According to B3LYP-D4/C-PCM, intermediate 1 for Si-N cleavage of SiF3-N(SiH3)2 (Si3N4 cluster model) by HF in aqueous solution (1 further explicit water, etchant at 1 mol/L, associative path; at this point: adduct) has a d(Si–N) for the bond to the leaving group of 1.727 angstrom.

At the optB88-vdW//rev-vdW-DF2 level, IrCl(CO)3* dissociation into IrCl(CO)2* and CO* on Ir(111) with 5.8 preadsorbed CH3 per nm² (surface cell area 1.03 nm²) (remark: the same calculation in rev-vdW-DF2 missed its lab check on clean surfaces' barriers; the saddle has no imaginary mode on a rigid slab; the layer rearranges into a higher form than its reference, and a lower one may exist) shows an ETS − E(gas-phase reactant) of -1.84 eV and a TS energy shift, covered minus clean surface, gas-referenced of 1.37 eV.

According to harmonic transition-state theory on r2SCAN+rVV10//rev-vdW-DF2, CO decomposition (CO* → C* + O*) on Co/Si-terminated CoSi(100) predosed with 3.4 CO per nm² (surface cell area 1.17 nm²) (remark: the same calculation in rev-vdW-DF2 missed its lab check on clean surfaces' barriers; the energy of spin polarization is rev-vdW-DF2's; the slab's lower magnetic state isn't used) has a log10(k1/s⁻¹), forward step, T = 200 °C of -16.9, a log10(k1/s⁻¹), forward step, T = 300 °C of -11.9, a log10(k1/s⁻¹), forward step, T = 400 °C of -8.3 and a log10 γ (reaction probability per gas-phase collision with the surface, no blocking by the layer, 300 °C) of -8.2.

According to DFT-r2SCAN, In_i point defect near the interface of a-HfO2 on a-In3GaZn2O8 (1.0 Å into the amorphous HfO2 from interface 1, bonded to 4 O at charge +3, bonded to 1 In + 3 O at charge +1, Fermi level at the VBM of amorphous In3GaZn2O8, against tetragonal In) (remark: one site in one model; includes a wider rearrangement of the stack; not checked against measurements) has an E_f (q = +1) of -1.40 eV.

At the DFT-r2SCAN level, an O atom (bonded to 3 Ga; 2.71 Å from the defect) at an O vacancy (charge 0; the missing O was bonded to 3 Ga; nearest metals Ga at 1.4 Å, Ga at 1.6 Å, Ga at 2.3 Å, Ga at 3.1 Å and Ga at 3.6 Å) in amorphous Ga2O3 (remark: such values missed their lab check; a learned potential made the glass) shows a ¹⁷O C_Q of 5.70 MHz and a quadrupolar asymmetry parameter ηQ of 0.07.

At the DD-PBE0 on HSE06 geometries level, substitutional Cr on the Ti site in tetragonal SrTiO3 (defect charge +1, electron spin 1/2, point symmetry ~C1) (remark: some of the distortion may be the host's own) shows a total spin population on the Cr atoms of 1.00 electrons, a total spin population on the O atoms of -0.02 electrons, a total spin population on the Sr atoms of 0.00 electrons and a total spin population on the Ti atoms of 0.01 electrons.

At the DFT-r2SCAN level, an O atom (bonded to 2 In and 1 Ga at 1.91 to 2.15 Å) (the higher in coupling of 2 such) in amorphous In-Ga oxide (In:Ga = 1:2) (defect-free, quenched sample 3) (remark: such values missed their lab check; a learned potential made the glass) shows a ¹⁷O C_Q of 4.65 MHz and a quadrupolar asymmetry parameter ηQ of 0.34.

At the ωB97M-V//ωB97X-D3(BJ) level, the gas-phase dissociation MnCp(CO)(PH3)⁻ → MnCp(PH3)⁻ (as loosely held pieces) + CO (remark: not checked against measurements) shows a dissociation energy at 0 K of 0.78 eV.

At the r2SCAN-D4//ωB97X-D3(BJ) level, the product complex of the gas-phase protolysis RhCp(CO)2 + PH3 → Rh(PH2)(CO)2 + CpH (spin singlet) (remark: not checked against measurements) shows a 298 K enthalpy referenced to the isolated reactants of 34.5 kJ mol⁻¹.

At the HSE06+D3(BJ)//r2SCAN+rVV10 level, a 6-atom Ti cluster on monolayer MoTe2 (unreacted with the surface) (remark: the same calculation in r2SCAN+rVV10 missed its lab check; the program warned about an electronic state; the flat form isn't level) shows a ΔE(upright or heaped − flat-lying) of -1.31 eV.

At the r2SCAN+rVV10 level, Ge-substituted Pca2₁ Hf0.75Zr0.25O2, 3.12% of cation sites (0 GPa, Hf23Zr8GeO64 quasirandom supercell, single configuration) (remark: not checked against measurements) shows an ε∞ (mean) of 4.80.

At the DD-PBE0 on HSE06 geometries level, B on Si's site next to F on O's site in HfSiO4 (space group I41/amd) (charge +1, spin 1/2, about Cs symmetry, nucleus: O with 1 Si at 1.63 Å and 2 Hf at 2.09 to 2.34 Å, 2.85 Å from the atom with the most spin, mean of 2 alike) shows a Fermi contact hyperfine coupling a_iso of ¹⁷O of -3.41 MHz, an axial component of the ¹⁷O hyperfine tensor, (A∥ − A_iso)/2 of -3.46 MHz and a N↑ − N↓ in the atom's Voronoi cell of 0.017 electrons.

According to PBEsol on HSE06 geometries, Ta on Si's site in 4H-SiC (space group P63mc) (4H polytype, charge -1, spin 1, on the quasi-cubic site of Si, about C3v symmetry, nucleus: C with 4 Si at 1.88 Å, 4.22 Å from the atom with the most spin, mean of 6 alike) has a ¹³C Fermi contact term a of 11.0 MHz, a ¹³C anisotropic hyperfine parameter b (A∥ = a + 2b) of 0.47 MHz and a N↑ − N↓ in the atom's Voronoi cell of 0.014 electrons.

At the ωB97M-V/C-PCM//B3LYP-D4 level, the aqueous cleavage of the Si-H bond of SiH2(SiH3)-H (a cluster model of silicon) by F⁻ with NH4⁺ (3 further explicit waters, etchant at 1 mol/L, its parts already together, associative path) (remark: this method missed its lab check) shows a reactant-complex free energy at 25 °C, referenced to the free reactants of 37.9 kJ mol⁻¹, a free energy of the Si–F bond-forming transition state TS1 relative to the isolated reactants at 25 °C of 63.8 kJ mol⁻¹, a ΔG(separated reactants → intermediate adduct) at 25 °C of 59.2 kJ mol⁻¹, a ΔG(TS2, Si–H cleavage + H transfer) vs. separated reactants at 25 °C of 90.7 kJ mol⁻¹ and a relative Gibbs energy of the post-reaction complex (25 °C, separated reactants as zero) of -24.0 kJ mol⁻¹.

According to PBEsol ΔSCF on r2SCAN+rVV10 geometries, a C atom (bonded to 3 H and Si; one of 5 alike) of intact adsorbed SiMe3(NHSiMe3) on bare monoclinic HfO2(001) (coverage 0.95 per nm²) (remark: its lab check passed, but had no case like this; the surface is metastable, as it has a lower form; at best metastable, as a reacted form is lower; a bond of the surface opens) has an EB(C 1s) (adsorbate-free surface E_vac = 0, calibrated to one experimental line) of 289.62 eV.

At the r2SCAN on HSE06 geometries level, Al on Si's site next to Se on Si's site in diamond cubic Si (space group Fd-3m) (charge 0, spin 1/2, about C3v symmetry, nucleus: Al with 3 Si at 2.41 Å and 1 Se at 2.55 Å, part of the defect, 4.04 Å from the atom with the most spin) (remark: probably depends on the cell's size; the isotropic part lacks core polarization) shows an a_iso(²⁷Al) of 5.33 MHz and a ²⁷Al anisotropic hyperfine constant b (A∥ = a + 2b) of 1.96 MHz.